Calculated properties

Within strained cells' levels (r2SCAN, without spin-orbit coupling), AuNa2Sb in #63 (temperature: 600, bands: hse06, carriers: holes, doping: 19) is found to have a deformation potential E_def of the valence band of 2.6 eV. chalcopyrite CuBSe2 was studied in AMSET (on r2SCAN's bands), where its μn (photodiode) equals 478.3 cm²/(V s) and its μp in the photodiode equals 378.9 cm²/(V s).